DFT results

| formula | symmetry | functional | result |
|---|---|---|---|
| triclinic V6Sr4Ba6O25(1-10) surface | #1 | DFT-r2SCAN | surface energy σ 0.66 J m-2 |
| Hf2N2Po | P42/nmc | DFT-r2SCAN | rigidity modulus 45 GPa; Young's modulus (Y) 120 GPa |